Computed values

Q: What does PBEsol on HSE06 geometries give for the P–B complex (P_Si–B_Si) in alpha-quartz silica (charge +1, spin 1/2, about C1 symmetry, nucleus: O with 1 B at 1.46 Å and 1 Si at 1.67 Å, 2.17 Å from the atom with the most spin)?
A: The isotropic ¹⁷O hyperfine coupling a is -26.8 MHz, the axial ¹⁷O hyperfine coupling b (A∥ = a + 2b) is -57.2 MHz, the quadrupole coupling eQVzz/h of ¹⁷O is 6.48 MHz and the net spin on the atom (in its Voronoi cell) is 0.361 electrons.

Q: What does PBEsol on HSE06 geometries give for the N–H complex (N_i–H_i) in monoclinic hafnium oxide (P2_1/c) (charge -1, spin 1/2, about C1 symmetry, nucleus: O with 4 Hf at 2.10 to 2.28 Å and 1 H at 2.20 Å, 2.58 Å from the atom with the most spin) (remark: this charge is never the stable one)?
A: The isotropic ¹⁷O hyperfine coupling a is -9.12 MHz, the axial ¹⁷O hyperfine coupling b (A∥ = a + 2b) is -3.08 MHz, the quadrupole coupling eQVzz/h of ¹⁷O is -1.00 MHz and the net spin on the atom (in its Voronoi cell) is 0.019 electrons.